{"formula": "Mn4Ca3Si4", "sg": "I-43m, No. 217", "xc": "r2SCAN + spin-orbit coupling", "orbital moments (spins along b, Mn) [μB]": 0.007, "orbital moments (spins along b, Si) [μB]": -0.003, "orbital moments (spins along a, Mn) [μB]": 0.013, "orbital moments (spins along a, Si) [μB]": 0.000}
{"formula": "Y2C on AlN(10-10)", "xc": "r2SCAN", "interface energy [J/m²]": 1.08}
{"formula": "Fe4MnCuO8", "sg": "F-43m, No. 216", "xc": "r2SCAN+U", "net moment [μB per atom]": 1.00}
{"formula": "P4/nmm NdSF(001) on P-43m Cu3VSe4(100)", "xc": "r2SCAN+rVV10", "work of separation [J/m²]": 0.69, "interface dipole [eV]": -0.20}